Simulation summary

Boltzmann transport with scattering in proportion to the density of states (r²SCAN's bands fitted to HSE06's, with spin-orbit coupling) gives TiMoS4 (space group P-3m1) (temperature: 300, bands: hse06) a thermoelectric power of the undoped compound at room temperature, with relaxation time inversely proportional to the density of states of 46 uV/K.
Boltzmann transport with scattering in proportion to the density of states (r²SCAN's bands fitted to HSE06's, with spin-orbit coupling) predicts that PbBiSbTe (space group R3m) (temperature: 300, bands: hse06) has a thermoelectric power of the undoped compound at room temperature, with relaxation time inversely proportional to the density of states of 16 uV/K.
Boltzmann transport with scattering in proportion to the density of states (r²SCAN's bands fitted to HSE06's, with spin-orbit coupling) gives Si7C (space group P-43m) a thermoelectric power of the undoped compound at room temperature, with relaxation time inversely proportional to the density of states of -334 uV/K, a Seebeck coefficient α with DOS-proportional scattering at an n-type carrier density of 10²⁰ cm⁻³ and 300 K of 5 uV/K and a thermoelectric power for 10²⁰ holes/cm³ at room temperature in the DOS scattering model of 79 uV/K.
Boltzmann transport with scattering in proportion to the density of states (r²SCAN's bands fitted to HSE06's, with spin-orbit coupling) predicts that Mg3PbO (space group Pm-3m) (temperature: 300, bands: hse06) has a thermoelectric power of the undoped compound at room temperature, with relaxation time inversely proportional to the density of states of -1 uV/K.